Calculated properties

* single Cl atom adsorbed on Ag(111): r2SCAN+rVV10 distance to the nearest Ag atom (at its lowest site) 2.64 Å, height above the clean surface's outermost atom (at its lowest site) 2.01 Å, Bader charge (at its lowest site) -0.57 e, magnitude of its Hirshfeld spin moment (at its lowest site) 0.00 μB, energy in the hcp hollow less that in the fcc hollow 0.006 eV
* single Ru adatom on Ag(1 ML, pseudomorphic)/W(110): r2SCAN+rVV10 (remark: the clean slab's structure differs between functionals; the added element's arrangement is assumed) distance to the nearest Ag atom (at the easiest hop's saddle) 2.60 Å, height above the clean surface's outermost atom (at the easiest hop's saddle) 2.02 Å, Bader charge (at the easiest hop's saddle) 0.12 e, magnitude of its Hirshfeld spin moment (at the easiest hop's saddle) 2.76 μB
* a single Ru adatom on two layers of pseudomorphic Ag on Ru(0001): r2SCAN+rVV10 (remark: the added element's arrangement is assumed) distance to the nearest Ag atom (at the easiest hop's saddle) 2.63 Å, height above the clean surface's outermost atom (at the easiest hop's saddle) 2.08 Å, Bader charge (at the easiest hop's saddle) 0.18 e, magnitude of its Hirshfeld spin moment (at the easiest hop's saddle) 2.73 μB